Calculated properties

r²SCAN+rVV10 gives Br2Cl4Pu (C2/m, monoclinic) a Bader partial charge averaged over Pu sites of 2.21 e, a Bader partial charge averaged over Br sites of 0.00 e and a Bader partial charge averaged over Cl sites of -0.55 e.